DFT results

We ran an independent-particle absorption spectrum (r2SCAN, shifted to HSE06's gap) on tetragonal K2TeCl4 (I4/mmm) and found that its electronic permittivity by independent particles is 3.39, its Abbe number is 17.7, its spread of the onset of absorption between polarisations is 0.30 eV and its theoretical height of the onset of absorption above the band gap is 0.28 eV. We ran r2SCAN+rVV10 with independent particles and HSE06's gap on Cu2ZrCl6 (Cm) and found that its electronic permittivity by independent particles is 4.11, its Abbe number is 13.9, its spread of the onset of absorption between polarisations is 0.05 eV and its absorption coefficient at 589 nm is 0.00 per μm. When K2SrP6 (P6/mmm) is calculated with r2SCAN+rVV10 with independent particles and HSE06's gap, the electronic permittivity by independent particles is 6.37, the spread of the onset of absorption between polarisations is 0.12 eV, the limiting solar efficiency of a film 500 nm thick is 10.7 % and the absorption coefficient at 589 nm is 0.44 per μm. When orthorhombic InAlSiS4 (Fdd2) is calculated with r2SCAN with independent particles and HSE06's gap, the electronic permittivity by independent particles is 5.27, the Abbe number is 14.1, the spread of the onset of absorption between polarisations is 0.55 eV, the limiting solar efficiency of a film 500 nm thick is 2.4 % and the absorption coefficient at 589 nm is 0.00 per μm. We ran r2SCAN with independent particles and HSE06's gap on double perovskite Ba2MgMoO6 and found that its electronic permittivity by independent particles is 4.82, its Abbe number is 17.0, its spread of the onset of absorption between polarisations is 0.00 eV, its limiting solar efficiency of a film 500 nm thick is 0.5 % and its absorption coefficient at 589 nm is 0.00 per μm. When tetragonal Sr2SiAs2F2 (P-4m2) is calculated with r2SCAN+rVV10 with independent particles and r2SCAN+rVV10's gap, the electronic permittivity by independent particles is 8.29. We ran r2SCAN+rVV10 with independent particles and HSE06's gap on orthorhombic Cs2AgI5 (Pmm2) and found that its electronic permittivity by independent particles is 6.81, its spread of the onset of absorption between polarisations is 2.02 eV, its limiting solar efficiency of a film 500 nm thick is 30.0 % and its absorption coefficient at 589 nm is 41.62 per μm. We ran an independent-particle absorption spectrum (r2SCAN, shifted to HSE06's gap) on tetragonal KNa2Au3H9 (I4/mmm) and found that its electronic permittivity by independent particles is 10.90, its long-wave birefringence by independent particles is 1.118, its long-wave refractive index by independent particles is 3.30, its spread of the onset of absorption between polarisations is 0.84 eV and its theoretical height of the onset of absorption above the band gap is 0.07 eV. When CuCdSbSe4 (I-4) is calculated with r2SCAN+rVV10 with independent particles and HSE06's gap, the electronic permittivity by independent particles is 10.52, the spread of the onset of absorption between polarisations is 0.04 eV and the absorption coefficient at 589 nm is 31.64 per μm. We ran r2SCAN with independent particles and HSE06's gap on tetragonal SrTiO3 and found that its electronic permittivity by independent particles is 4.97, its Abbe number is 18.2, its spread of the onset of absorption between polarisations is 0.02 eV and its absorption coefficient at 589 nm is 0.00 per μm. When SrTiO3 (perovskite, Pm-3m) is measured, the electronic permittivity is 5.2. When tetragonal Sn3O2F2 (P-421c) is calculated with r2SCAN with independent particles and HSE06's gap, the electronic permittivity by independent particles is 3.75, the Abbe number is 15.1, the spread of the onset of absorption between polarisations is 0.02 eV and the absorption coefficient at 589 nm is 0.00 per μm. When rhombohedral ordered Ba0.5Sr0.5S (R-3m) (gap: HSE06, wavelength: 589, thickness: 500) is calculated with r2SCAN with independent particles and HSE06's gap, the electronic permittivity by independent particles is 4.33. We ran r2SCAN+rVV10 with independent particles and r2SCAN+rVV10's gap on Ca2Sn3Te5 (I4/mmm) (gap: own, wavelength: 589, thickness: 500) and found that its electronic permittivity by independent particles is 25.43. When defect chalcopyrite CdAl2Se4 (I-4) is calculated with r2SCAN with independent particles and HSE06's gap, the electronic permittivity by independent particles is 5.55, the Abbe number is 13.8, the spread of the onset of absorption between polarisations is 0.02 eV, the limiting solar efficiency of a film 500 nm thick is 3.3 % and the absorption coefficient at 589 nm is 0.00 per μm. When hexagonal KReP2 (P63/mmc) is calculated with r2SCAN+rVV10 with independent particles and G0W0's gap, the electronic permittivity by independent particles is 12.33, the spread of the onset of absorption between polarisations is 1.25 eV, the limiting solar efficiency of a film 500 nm thick is 29.8 % and the absorption coefficient at 1064 nm is 0.00 per μm. We ran r2SCAN with independent particles and HSE06's gap on tetragonal Sr2MgWN4 (I-4) and found that its electronic permittivity by independent particles is 5.14, its Abbe number is 18.4, its spread of the onset of absorption between polarisations is 0.41 eV, its limiting solar efficiency of a film 500 nm thick is 0.3 % and its absorption coefficient at 589 nm is 0.00 per μm. When orthorhombic Sr3Al2N4 (Pnna) is calculated with r2SCAN with independent particles and HSE06's gap, the electronic permittivity by independent particles is 4.81, the Abbe number is 17.5, the spread of the onset of absorption between polarisations is 0.17 eV, the limiting solar efficiency of a film 500 nm thick is 1.1 % and the absorption coefficient at 589 nm is 0.00 per μm. We ran r2SCAN+rVV10 with independent particles and r2SCAN+rVV10's gap on orthorhombic GaTeCl (Pnnm) (gap: own, wavelength: 589, thickness: 500) and found that its electronic permittivity by independent particles is 6.31. We ran an independent-particle absorption spectrum (r2SCAN, shifted to HSE06's gap) on tetragonal KMgAs (P4/nmm) and found that its electronic permittivity by independent particles is 6.34, its spread of the onset of absorption between polarisations is 0.43 eV and its theoretical height of the onset of absorption above the band gap is 0.08 eV. When tetragonal Cs2CdI2Cl2 (I4/mmm) (gap: HSE06, wavelength: 589, thickness: 500) is calculated with r2SCAN+rVV10 with independent particles and HSE06's gap, the electronic permittivity by independent particles is 3.40. When rhombohedral PbTiO3 (R3m) (gap: HSE06, wavelength: 589, thickness: 500) is calculated with r2SCAN+rVV10 with independent particles and HSE06's gap, the electronic permittivity by independent particles is 6.27. When PbTiO3 (P4mm) is measured, the electronic permittivity is 7 (300 K). When trigonal B4P4N4Se3 (P3) is calculated with r2SCAN with independent particles and HSE06's gap, the electronic permittivity by independent particles is 3.54, the Abbe number is 16.4, the spread of the onset of absorption between polarisations is 0.27 eV, the limiting solar efficiency of a film 500 nm thick is 2.5 % and the absorption coefficient at 589 nm is 0.00 per μm. We ran r2SCAN with independent particles and G0W0's gap on cubic Ba2ZrSnO6 (Fm-3m) and found that its electronic permittivity by independent particles is 3.82, its Abbe number is 49.1, its spread of the onset of absorption between polarisations is 0.00 eV and its absorption coefficient at 230 nm is 0.00 per μm. When monoclinic InTaOBr4 (C2) is calculated with r2SCAN+rVV10 with independent particles and HSE06's gap, the electronic permittivity by independent particles is 5.95, the spread of the onset of absorption between polarisations is 0.49 eV, the limiting solar efficiency of a film 500 nm thick is 16.9 % and the absorption coefficient at 589 nm is 6.01 per μm. We ran r2SCAN+rVV10 with independent particles and r2SCAN+rVV10's gap on vacancy-ordered double perovskite Rb2PtBr6 and found that its electronic permittivity by independent particles is 4.98 and its spread of the onset of absorption between polarisations is 0.00 eV. When trigonal BiSCl (P3m1) is calculated with r2SCAN+rVV10 with independent particles and r2SCAN+rVV10's gap, the electronic permittivity by independent particles is 7.40 and the spread of the onset of absorption between polarisations is 0.08 eV. When BaYAgS3 (C2/m) is calculated with an independent-particle absorption spectrum (r2SCAN, shifted to HSE06's gap), the electronic permittivity by independent particles is 5.77, the long-wave birefringence by independent particles is 0.023, the long-wave refractive index by independent particles is 2.40, the spread of the onset of absorption between polarisations is 0.94 eV and the theoretical height of the onset of absorption above the band gap is 0.77 eV. We ran r2SCAN with independent particles and HSE06's gap on tetragonal CaZnTi2O6 (P42/nmc) and found that its electronic permittivity by independent particles is 5.26, its Abbe number is 18.0, its spread of the onset of absorption between polarisations is 0.27 eV, its limiting solar efficiency of a film 500 nm thick is 0.4 % and its absorption coefficient at 589 nm is 0.00 per μm. We ran r2SCAN+rVV10 with independent particles and HSE06's gap on tetragonal SrCuTeF (P4/nmm) and found that its electronic permittivity by independent particles is 6.09, its spread of the onset of absorption between polarisations is 0.64 eV, its limiting solar efficiency of a film 500 nm thick is 5.2 % and its absorption coefficient at 589 nm is 0.00 per μm. We ran r2SCAN+rVV10 with independent particles and HSE06's gap on tetragonal KAlH2F2 (P4/mmm) (gap: HSE06, wavelength: 589, thickness: 500) and found that its electronic permittivity by independent particles is 2.30. When rhombohedral RbNa2Ag3As2 (R-3m) is calculated with r2SCAN+rVV10 with independent particles and r2SCAN+rVV10's gap, the electronic permittivity by independent particles is 11.06 and the spread of the onset of absorption between polarisations is 1.12 eV. When trigonal In3SnPS3 (P3m1) is calculated with an independent-particle absorption spectrum (r2SCAN, shifted to HSE06's gap), the electronic permittivity by independent particles is 8.15 and the theoretical height of the onset of absorption above the band gap is 0.07 eV.